- AlSn in P-6m2, -4.5% uniaxial strain along [0001], other dimensions held: DFT-LDA lowest q = 0 optical phonon frequency ν_opt (minus sign if imaginary) 140.1 cm-1
- InGaAl₂P₄ in Amm2: PET-MAD-S 1.6 (machine-learned potential) formation energy -0.57 eV atom⁻¹
- Ba2SrTi3O9 in Cmmm: GGA-PBEsol (remark: doubtful) hole conductivity effective mass (directional harmonic mean) 1.106 m_e
- Ga4SeS3 in P3m1, -0.8% biaxial strain in the (0001) plane: HSE06@PBE computed lowest direct band-gap energy E_dir 2.360 eV
- TiSi in Fm3̄m: GGA-PBEsol V/N 16.0 Å³/atom
- CoZnO₂ in P3m1: PW91 (remark: not the ground state) magnetization M 0.75 Bohr magnetons per atom
- NbOS in Pmn2₁: vdW-DF (remark: doubtful: it includes the strain energy of another functional's geometry) formation energy -1.77 eV atom⁻¹
- ordered Cd₀.₂₅Zn₀.₇₅Te in R3m: GGA-PBE formation energy -0.45 eV atom⁻¹